Calculated properties

Al5NP4 [Imm2], +1.6% uniaxial strain along [010], other dimensions held by SCAN → computed band gap 0.89 eV